First-principles data

With TASK on r2SCAN geometries, we obtain for heavily phosphorus-doped SnO2 (P42/mnm) with 2.08% tin-site substitution (5.7×10²⁰ cm⁻³) (periodically repeated neutral dopants, lattice constants fixed at the undoped r2SCAN values, no SOC) (remark: not checked against measurements) an EF relative to the CB edge of 0.836 eV.
Calculations on Ta-substituted anatase TiO2 (I41/amd) ([Ta] = 1.8×10²¹ cm⁻³, 6.25% of Ti sites) (periodically repeated neutral dopants, lattice constants fixed at the undoped r2SCAN values, no SOC) with TASK on r2SCAN geometries (remark: not checked against measurements) yield an EF relative to the CB edge of 0.442 eV.
Calculations on wurtzite CdSe (P6₃mc) in which 2.78% of the Cd sites hold In, a dopant density of 4.9×10²⁰ cm⁻³ (ordered neutral dopants, r2SCAN+rVV10 lattice parameters of the pristine host, spin-orbit coupling neglected) with r2SCAN (remark: not checked against measurements) yield an EF − EC (undoped host with the same number of electrons in jellium) of 1.100 eV.
With LAK on r2SCAN geometries, we obtain for α-Ga2O3 (R-3c) doped with Sn on 3.12% of the Ga sites (1.3×10²¹ cm⁻³) (periodically repeated neutral dopants, lattice constants fixed at the undoped r2SCAN values, no SOC) (remark: not checked against measurements) an EF relative to the CB edge of 1.231 eV.
Calculations on GaAlAs2 (P-4m2) with Si on 3.12% of the Al sites (3.4×10²⁰ cm⁻³) (ordered alloy, periodic array of neutral dopants, at the undoped r2SCAN lattice, no spin-orbit coupling) with TASK on r2SCAN geometries (remark: not checked against measurements; the sampled k-points may miss some valleys) yield an EF − EC (undoped host with the same number of electrons in jellium) of 0.367 eV.
With TASK on r2SCAN geometries, we obtain for InN:Se (P6_3mc, N_Se = 4.5×10²⁰ cm⁻³, substitutional on 1.39% of the N sublattice) (periodically repeated neutral dopants, lattice constants fixed at the undoped r2SCAN values, no SOC) (remark: not checked against measurements) a height of the Fermi level above the conduction band bottom for rigid-band doping of the pure crystal to the same free-electron density of 1.173 eV and an electronic density of states at EF from the undoped band structure, rigidly filled with the same number of conduction electrons of 9.7e+20 per eV per cm³.
Calculations on α-Ga2O3 (R-3c) doped with Ta on 3.12% of the Ga sites (1.3×10²¹ cm⁻³) (periodic charge-neutral dopants, lattice of the undoped crystal from r2SCAN, site point group 1, no spin-orbit coupling) with r2SCAN (remark: not checked against measurements; another form is close in energy, and other methods may prefer it) yield a height of the Fermi level above the conduction band bottom for rigid-band doping of the pure crystal to the same free-electron density of 1.280 eV and an electronic density of states at EF from the undoped band structure, rigidly filled with the same number of conduction electrons of 2e+21 per eV per cm³.
With TASK on r2SCAN geometries, we obtain for ZnO (P63mc) with Nb on 1.39% of the Zn sites (5.9×10²⁰ cm⁻³) (periodic array of neutral dopants, at the undoped r2SCAN lattice, site symmetry m, no spin-orbit coupling) (remark: not checked against measurements; another form is close in energy, and other methods may prefer it) a height of the Fermi level above the conduction band bottom for rigid-band doping of the pure crystal to the same free-electron density of 1.139 eV and an electronic density of states at EF from the undoped band structure, rigidly filled with the same number of conduction electrons of 2e+21 per eV per cm³.
Calculations on Zn2SnO4 (P4122) with F on 1.56% of the O sites (7.7×10²⁰ cm⁻³) (periodic array of neutral dopants, site beside 3 Zn and 1 Sn, at the undoped r2SCAN lattice, site symmetry 1, no spin-orbit coupling) with TASK on r2SCAN geometries (remark: not checked against measurements; another form is close in energy, and other methods may prefer it) yield an EF − EC (undoped host with the same number of electrons in jellium) of 0.893 eV.
Calculations on SnO2 (P42/mnm) with a substitutional iodine concentration of 1.1×10²¹ cm⁻³ (2.08% of the oxygen positions) (periodic charge-neutral dopants, lattice of the undoped crystal from r2SCAN, site point group m, no spin-orbit coupling) with HSE06 on r2SCAN geometries (remark: not checked against measurements; another form is close in energy, and other methods may prefer it; the Fermi level is uncertain) yield an EF relative to the CB edge of 1.359 eV.
With LAK on r2SCAN+rVV10 geometries, we obtain for 2H-phase MoSe2 (P63/mmc) with 1.56% Cl-for-Se substitution (dopant concentration 5.0×10²⁰ cm⁻³) (bulk layered, fixed cell of the undoped crystal (r2SCAN+rVV10), periodic neutral dopants, 3m site, SOC excluded) (remark: not checked against measurements; another form is close in energy, and other methods may prefer it) a height of the Fermi level above the conduction band bottom for rigid-band doping of the pure crystal to the same free-electron density of 0.109 eV and an electronic density of states at EF from the undoped band structure, rigidly filled with the same number of conduction electrons of 7.3e+21 per eV per cm³.
Calculations on the P63mc phase of ZnO incorporating 1.2×10²¹ V atoms per cm³ in place of 2.78% of its Zn atoms (periodically repeated neutral dopants, lattice constants fixed at the undoped r2SCAN values, no SOC) with TASK on r2SCAN geometries (remark: not checked against measurements) yield an EF − EC (undoped host with the same number of electrons in jellium) of 1.150 eV.
Calculations on Mo-doped In2O3 (Ia-3, 4.8×10²⁰ cm⁻³, 1.56% of In sites substituted) (periodically repeated neutral dopants, site with 6 O neighbors and point symmetry -3, r2SCAN lattice constants of the pristine host, no SOC) with r2SCAN (remark: not checked against measurements; another form is close in energy, and other methods may prefer it; dopant states pin the Fermi level, so the carrier count is an estimate) yield an EF relative to the CB edge of 0.487 eV.
With HSE06 on r2SCAN geometries, we obtain for BP (space group F-43m) doped with C to 1.3×10²¹ cm⁻³ (3.12% substitution of B) (periodically repeated neutral dopants, lattice constants fixed at the undoped r2SCAN values, no SOC) (remark: not checked against measurements; the Fermi level is uncertain) an EF relative to the CB edge of 0.223 eV.
Calculations on Zn2SnO4 (P4122) with 12.5% Ga substitution for Zn (3.1×10²¹ cm⁻³) (periodically repeated neutral dopants, site with 6 O neighbors and point symmetry 2, r2SCAN lattice constants of the pristine host, no SOC) with LAK on r2SCAN geometries (remark: not checked against measurements; another form is close in energy, and other methods may prefer it) yield an EF relative to the CB edge of 1.909 eV.
With r2SCAN, we obtain for the P63mc phase of GaN incorporating 1.2×10²¹ Zr atoms per cm³ in place of 2.78% of its Ga atoms (periodically repeated neutral dopants, lattice constants fixed at the undoped r2SCAN values, no SOC) (remark: not checked against measurements) an EF relative to the CB edge of 1.296 eV.
Calculations on crystalline InGaZnO4 (R3m) at a substitutional Ti doping level of 3.1×10²¹/cm³ (Zn-site fraction 25%) (crystal with separate Ga and Zn layers, neutral dopants in a periodic supercell, undoped r2SCAN lattice parameters, Cs site symmetry, without SOC) with LAK on r2SCAN geometries (remark: not checked against measurements; another form is close in energy, and other methods may prefer it) yield an EF − EC (undoped host with the same number of electrons in jellium) of 1.961 eV.
Calculations on HfS2:Br (space group P-3m1) with Br substituting 2.08% of S, [Br_S] = 6.2×10²⁰ cm⁻³ (layered bulk, neutral dopants in a periodic supercell, undoped r2SCAN+rVV10 lattice parameters, without SOC) with TASK on r2SCAN+rVV10 geometries (remark: not checked against measurements) yield an EF − EC (undoped host with the same number of electrons in jellium) of 0.113 eV.
With LAK on r2SCAN geometries, we obtain for anatase TiO2 (I41/amd) with Sb on 3.12% of the Ti sites (9.1×10²⁰ cm⁻³) (periodic array of neutral dopants, at the undoped r2SCAN lattice, no spin-orbit coupling) (remark: not checked against measurements) a height of the Fermi level above the conduction band bottom for rigid-band doping of the pure crystal to the same free-electron density of 0.308 eV and an electronic density of states at EF from the undoped band structure, rigidly filled with the same number of conduction electrons of 5.4e+21 per eV per cm³.
Calculations on niobium-doped cubic SrTiO3 (space group Pm-3m), 3.7% Ti-site substitution, 6.2×10²⁰ cm⁻³ (periodically repeated neutral dopants, lattice constants fixed at the undoped r2SCAN values, no SOC) with r2SCAN (remark: not checked against measurements; forms that distort the whole host were lower) yield an EF relative to the CB edge of 0.114 eV.
Calculations on diamond (Fd-3m) with As_C defects at a concentration of 2.8×10²¹ cm⁻³ (site fraction 1.56%) (periodically repeated neutral dopants, lattice constants fixed at the undoped r2SCAN values, no SOC) with r2SCAN (remark: not checked against measurements; the Fermi level is uncertain) yield an EF relative to the CB edge of 0.403 eV.
Calculations on Zn2SnO4 (P4122) with Cl on 3.12% of the O sites (1.5×10²¹ cm⁻³) (periodic array of neutral dopants, site beside 3 Zn and 1 Sn, at the undoped r2SCAN lattice, site symmetry 1, no spin-orbit coupling) with LAK on r2SCAN geometries (remark: not checked against measurements) yield a height of the Fermi level above the conduction band bottom for rigid-band doping of the pure crystal to the same free-electron density of 1.361 eV and an electronic density of states at EF from the undoped band structure, rigidly filled with the same number of conduction electrons of 2.2e+21 per eV per cm³.
Calculations on BAs (F-43m) at a substitutional Ge doping level of 5.7×10²⁰ cm⁻³ (B-site dopant fraction x = 1.56%) (periodically repeated neutral dopants, lattice constants fixed at the undoped r2SCAN values, no SOC) with r2SCAN (remark: not checked against measurements) yield a height of the Fermi level above the conduction band bottom for rigid-band doping of the pure crystal to the same free-electron density of 0.199 eV and an electronic density of states at EF from the undoped band structure, rigidly filled with the same number of conduction electrons of 4.6e+21 per eV per cm³.
With TASK on r2SCAN geometries, we obtain for anatase-phase TiO2 (space group I41/amd) with 1.56% of the O atoms replaced by F (9.1×10²⁰ cm⁻³) (periodically repeated neutral dopants, lattice constants fixed at the undoped r2SCAN values, no SOC) (remark: not checked against measurements) an EF relative to the CB edge of 0.296 eV.